Simulation summary

Calculations on a (100) slab of α-FSY (space group #129) (14.9-Å-thick slab) with hybrid DFT (HSE06) yield an ionization energy of 6.18 eV.

Calculations on Y substituting for Ca in Sr4CaO5 (space group I4/m) (1 in 4) with SevenNet-0 (machine-learned potential) yield a ΔE_sub of -1.03 eV.

Calculations on a (010) slab of AgAuK2O4 (space group #38) (4.3-Å-thick slab) with DFT-PBEsol yield an ionization energy of 3.69 eV.

With hybrid DFT (HSE06), we obtain for a (001) slab of NiPd2 (space group #139) (21.8-Å-thick slab) a net spin moment of 0.59 μB per atom.

With hybrid DFT (HSE06), we obtain for the neutral C vacancy in a sheet of BiCO3 (40-atom cell, μi = μi(pure element)) (remark: doubtful: it includes the strain energy of another functional's geometry) a defect formation energy of 9.17 eV.

Calculations on chalcopyrite CuGaTe2 with r2SCANh yield a calculated largest energy gap near the Fermi level of 1.340 eV and a calculated ε(lowest unoccupied) − ε(highest occupied) of 1.340 eV. In experiments on CuGaTe2 (I-42d), the band gap is 1.18 eV (chalcopyrite).

Calculations on AgPtSc (space group #129) with rev-vdW-DF2 yield an electronic density of states near the Fermi level (within about 0.2 eV) of 0.531 states/eV per atom.

Calculations on a (11-20) slab of Hf4InMgN2 (space group #187) (4.8-Å-thick slab) with DFT (r2SCAN) yield an electronic density of states near the Fermi level (within about 0.2 eV) of 0.702 states/eV per atom.

Calculations on a B dopant on a C site (next to 3 Mn and 3 Ti) in As2C2MnTi3 (space group #156) (1 of 8 replaced) with r2SCAN+rVV10 yield an electronic density of states near the Fermi level (within about 0.4 eV) of 0.437 states/eV per atom, a near-EF spin polarization of -12.94 %, a total spin magnetic moment of the cell of 7.751 μ_B and a largest local magnetic moment (spin contribution) of 2.528 μ_B.

With HISS, we obtain for the (11-20) surface of SrZnOTe (space group P63mc) (4.2 Å film) an E_vac − E_CBM of 1.92 eV.

With hybrid DFT (HSE06), we obtain for a neutral Zr-on-Mg antisite (14-fold site) in Cu4Mg3Zr (space group #166) (32-atom cell, μi = μi(pure element)) (remark: doubtful: it includes the strain energy of another functional's geometry) a defect formation energy of 0.34 eV.

With hybrid DFT (HSE06), we obtain for a (110) slab of Au5Hf (space group #12) (14.4-Å-thick slab) an electronic density of states near the Fermi level (within about 0.2 eV) of 0.330 states/eV per atom.

With BLYP, we obtain for the neutral Fe vacancy (site 1 of 5) in Fe12O19Sr (space group #194) (supercell of 64 atoms) an electronic density of states near the Fermi level (within about 0.4 eV) of 0.954 states/eV per atom, a near-EF spin polarization of -47.50 %, a total spin magnetic moment of the cell of 43.27 μ_B and a largest local magnetic moment (spin contribution) of 3.428 μ_B.

With DFT-PBEsol, we obtain for a (10-10) slab of InRhU (space group #189) (6.2-Å-thick slab) a net spin moment of 0.77 μB per atom.

With hybrid DFT (HSE06), we obtain for Mn substituting for Ni (site 3 of 3) in WNi7 (space group P-6m2) (1 in 21) (remark: doubtful: the cell isn't fully relaxed) an electronic density of states near the Fermi level (within about 0.4 eV) of 0.364 states/eV per atom, a near-EF spin polarization of -10.85 %, a total spin magnetic moment of the cell of 14.67 μ_B and a largest local magnetic moment (spin contribution) of 3.948 μ_B.

Calculations on a neutral La-on-Ca antisite in CaLa3Pt2 (space group #26) (supercell of 24 atoms) with HISS yield an electronic density of states near the Fermi level (within about 0.4 eV) of 0.756 states/eV per atom.